Computed values

crystal; space group; system; functional; remark; result
O₇P₂Sn(001) surface; No. 2; top layer O, then PO, from the bulk band edges; HSE06; -; ionization potential 9.55 eV
H₃La₃O₈V(12-1) surface; No. 11; top layer H (out of VOH), then O, H, O₂H, O, VO (out of VOH) and La, from the bulk band edges; HSE06; -; ionization potential 4.72 eV
Ba₈O₂₂V₇(20-1) surface; No. 12; top layer 2 O (out of BaO₂), then BaO, VO, Ba (out of BaO₂) and O; r2SCAN+U; -; "E_SS − E_V (filled surface states) 0.18 eV; average surface stress (f_xx + f_yy)/2 (positive in tension) 0.1 N/m"
Bi₂O₇Ti₂; No. 12; vanadium at the Ti position; r2SCAN with HSE06 band edges; -; "ZPL position for hole capture by a center of charge 0 2.56 eV; Franck–Condon relaxation energy on hole trapping by the 0 charge state 0.91 eV; average vibrational quantum for hole capture by a center of charge 0 82 meV; lower bound on the HR factor for hole capture at charge 0 11.2; classical barrier for nonradiative hole capture in charge state 0 0.75 eV; peak emission energy E_em for hole capture at charge 0 (if radiative) 1.65 eV"
SrTiO3; R-3c; F on O's site; HSE06; By its imaginary polar vibration the perfect crystal would distort at 0 K, and these numbers are for the undistorted form; "trap level E_t − E_v (+/0) 3.40 eV; trap depth E_c − E_t (+/0) 0.00 eV"
Al₄O₁₅Sr₆Y₂(001) surface; No. 5; top layer SrO, then Sr, from the bulk band edges; r2SCAN; -; E_vac − E_CBM -0.44 eV
ordered Ba₀.₂₅Sr₀.₇₅TiO₃; No. 107; point defect Vac_Ti; r2SCAN with HSE06 band edges; "further charges may be stable; By its imaginary polar vibration the perfect crystal would distort at 0 K, and these numbers are for the undistorted form"; "zero-phonon energy for electron capture at a centre of charge +1 2.26 eV; reorganisation energy λ for electron capture by a centre of charge +1 1.13 eV; average phonon energy for electron capture in charge state +1 95 meV; lower bound on the Huang–Rhys factor S for electron capture in charge state +1 12.0; classical NMP barrier (e⁻ capture, initial charge state +1) 0.28 eV; peak photon energy emitted if electron capture by the +1 charge state is radiative 1.13 eV"
O₆SrTa₂(010) surface; No. 62; top layer a half layer of SrO₂, then O; r2SCAN; -; "outward shift δz of outer Sr atoms with respect to mid-slab 0.00 Å; outward shift δz of outer O atoms with respect to mid-slab 0.02 Å"
As₄CdGa₂Sn(101) surface; No. 121; top layer a half layer of Cd, then As; r2SCAN+rVV10; -; "E_SS − E_V (filled surface states) 0.28 eV; average surface stress (f_xx + f_yy)/2 (positive in tension) 0.2 N/m"
Gd0.875Sc0.125AlO3; Pnma; random alloy; r2SCAN; -; E_f -3.56 eV atom⁻¹
CrSe₆Ta₂; No. 12; -; r2SCAN+rVV10; -; "E_exf per unit area 20.4 meV Å⁻²; exfoliation energy 73 meV/atom; exfoliation energy relative to a lower-energy bulk stacking 21.7 meV Å⁻²; Fermi-level DOS of the isolated layer 0.26 per eV per atom; monolayer work function 4.98 eV"
Al₃InC₃; No. 166; random solid solution; HSE06; -; theoretical VBM–CBM gap 1.93 eV
chalcopyrite BeP₂Si(110) surface; -; top layer BeP2Si, then BeP2Si, from the bulk band edges; HSE06; -; ionization potential 6.03 eV
F₁₃KSb₄(110) surface; No. 82; top layer a half layer of K, then F, from the bulk band edges; r2SCAN; -; E_vac − E_CBM 2.20 eV
CoF₉Ga₂(110) surface; No. 12; top layer a half layer of F, then CoF, from the bulk band edges; r2SCAN+U; -; E_vac − E_CBM 7.65 eV
CdZn4Se4S; Imm2; S vacancy; DD-RSH-CAM; further charges may be stable; "trap level E_t − E_v (2+/0) 1.31 eV; trap depth E_c − E_t (2+/0) 1.59 eV"
CuLa₃O₆(012) surface; No. 10; top layer O, then O and LaO; r2SCAN; -; E_surf 0.99 J/m²
Heusler Ni2TiGa; Fm-3m; (100) surface, ending in TiGa over 2 Ni; r2SCAN; -; work function Φ 4.01 eV
AgInMg₂S₄; No. 121; point defect Vac_Mg; r2SCAN with HSE06 band edges; further charges may be stable; "zero-phonon energy for electron capture at a centre of charge -1 1.23 eV; reorganisation energy λ for electron capture by a centre of charge -1 0.34 eV; average phonon energy for electron capture in charge state -1 33 meV; lower bound on the Huang–Rhys factor S for electron capture in charge state -1 10.4; classical NMP barrier (e⁻ capture, initial charge state -1) 0.58 eV; peak photon energy emitted if electron capture by the -1 charge state is radiative 0.89 eV"
O₁₆P₅V₂(011) surface; No. 13; top layer O, then O (out of PO), O, P (out of PO) and PO; r2SCAN; -; work function Φ 7.33 eV
O₄SiZr; No. 141; Vac_Si–Vac_O center; HSE06; v_O–v_Si can rearrange into a lower defect; "net magnetic moment of the defect with charge -2 0 μB; net magnetic moment of the defect with charge -3 1 μB"
velikite (Cu₂HgS₄Sn); -; point defect N_S; r2SCAN with HSE06 band edges; -; "trap level E_t − E_v (0/-) 0.03 eV; trap depth E_c − E_t (0/-) 0.66 eV"
ZnAlAsS; R3m; S vacancy, in the growth that favours it most; r2SCAN with HSE06 band edges; further charges may be stable; midgap formation energy 2.17 eV
Cu₂MoSe₄; No. 111; point defect Cuᵢ, in the growth regime where the defect forms most readily; r2SCAN+rVV10 with HSE06 band edges; -; midgap formation energy 0.74 eV